DFT results

Q: What does r²SCAN+rVV10 give for one Cl2 molecule in Si28B6P4O75 glass (a borophosphosilicate with Si, B and P in the atomic proportions 14:3:2) (most stable location in one simulation box, center-to-nearest-atom distance in undisturbed glass: 2.94 Å, shortest contact: Cl···O 2.81 Å) (remark: not checked against measurements; the glass is a bond-switching model)?
A: The E_sol (vs. free gas, < 0 if bound) is -0.53 eV and the solution-energy zero-point correction ΔE_ZPE is 0.03 eV.

Task: estimate the PBEsol on rescaled r²SCAN geometries result for a C interstitial (C_i) in scandium trialuminide (space group Pm-3m) (minimum-energy position, 4 Al and 2 Sc around C, diamond as the C reservoir) (remark: not checked against measurements).
Answer: solution energy E_sol excluding zero-point energy 1.06 eV

Q: What does HSE06 on r²SCAN geometries give for a-SiOₓ with x = 1.75 and one extra Zn atom (defect charge +2, EF at mid-gap, mean over cells (lowest-energy site in each)) (remark: not checked against measurements; the glass is a bond-switching model)?
A: The solution energy relative to a free Zn atom is 2.78 eV.

Task: estimate the r2SCAN result for a Cu-for-C substitution (CuC) in tungsten hemicarbide (space group P-31m) (lowest-energy inequivalent site, rich limits bounded by the elemental phases or spontaneous vacancy formation, competing compounds not considered) (remark: not checked against measurements).
Answer: solution energy of Cu under W-rich conditions, relative to bulk Cu 3.48 eV and solution energy of Cu under C-rich conditions, relative to bulk Cu 3.56 eV

Q: What does r²SCAN+rVV10 give for one H2 molecule in amorphous HfO2 (at one cell's lowest site, centred 2.1 Å from the nearest atom of the undisturbed glass, closest contact H to O 1.97 Å) (remark: not checked against measurements; a learned potential made the glass; for the intact gas, which may also react with the glass)?
A: The E_sol (vs. free gas, < 0 if bound) is 0.36 eV and the solution-energy zero-point correction ΔE_ZPE is 0.17 eV.

Task: estimate the DD-PBE0 on r²SCAN geometries result for an added Pb atom in a-SiCN:H (H content 39 at.%) (in the 0 charge state, mean over the most stable site of each cell) (remark: not checked against measurements; the glass is a bond-switching model).
Answer: solution energy relative to a free Pb atom -1.30 eV

Task: estimate the RPBE on rescaled r²SCAN geometries result for a Cl interstitial (Cl_i) in zirconium(III) nitride (space group Fm-3m) (most stable site, Cl takes a site of N and pushes that atom out, Cl next to 4 N and 6 Zr, host N displaced off the lattice sites, Cl taken from Cl2 gas) (remark: not checked against measurements; the small cell strains the interstitial, raising its energy).
Answer: solution energy E_sol excluding zero-point energy 6.63 eV and ΔE_sol (with r2SCAN ZPE correction) 6.68 eV

Q: What does PBEsol on rescaled r²SCAN geometries give for I trapped at a vacancy of Ti in TiN (space group Fm-3m) (I next to 6 N and 4 Ti, including the vacancy's formation, I taken from I2 gas, removed Ti referred to the pure element) (remark: not checked against measurements)?
A: The solution energy E_sol excluding zero-point energy is 12.78 eV and the ΔE_sol (with r2SCAN ZPE correction) is 12.81 eV.

Task: estimate the HSE06 on r²SCAN geometries result for one Ca atom inserted into an a-C:H network containing 36% hydrogen (defect charge +1, EF at mid-gap, mean over cells (lowest-energy site in each)) (remark: not checked against measurements; the glass is a bond-switching model; the glass settled further in some cells; charge or spin leaves the guest in some cells).
Answer: solution energy relative to a free Ca atom -1.13 eV

Task: estimate the r2SCAN result for Au interstitial in a-Ni50Zr50 (initially placed in the largest voids and relaxed, averaged over sites) (remark: not checked against measurements; a learned potential made the glass).
Answer: solution energy relative to bulk Au -0.63 eV

Q: What does DD-PBE0 on r²SCAN geometries give for Ni interstitial in a-SiO2 (defect charge -1, EF at mid-gap, mean over cells (lowest-energy site in each)) (remark: not checked against measurements; a learned potential made the glass)?
A: The solution energy relative to a free Ni atom is 2.13 eV.

Q: What does r2SCAN give for Mn on Ni's site in NiSi (space group Pnma) (remark: not checked against measurements)?
A: The dissolution energy of Mn with elemental bulk Mn and Ni as reference states is 0.66 eV.

Task: estimate the r2SCAN result for an extra Sn atom in amorphous AlN (charge +1, Fermi level at mid-gap, mean over cells' lowest sites) (remark: not checked against measurements; a learned potential made the glass; the glass settled further in some cells).
Answer: solution energy relative to bulk Sn 2.61 eV and solution energy relative to a free Sn atom -0.52 eV

Task: estimate the r2SCAN result for Cu on Si's site in Ti3SiC2 (space group P63/mmc) (remark: not checked against measurements).
Answer: dissolution energy of Cu with elemental bulk Cu and Si as reference states 1.13 eV

Q: What does HSE06 on r²SCAN geometries give for an extra Mo atom in amorphous Ta2O5 (charge +3, Fermi level at mid-gap, mean over cells' lowest sites) (remark: not checked against measurements; a learned potential made the glass)?
A: The solution energy relative to a free Mo atom is -6.83 eV.

Q: What does RPBE on r²SCAN geometries give for interstitial Mn in TaC (space group Fm-3m) (remark: not checked against measurements)?
A: The solution energy of Mn relative to bulk Mn is 5.86 eV.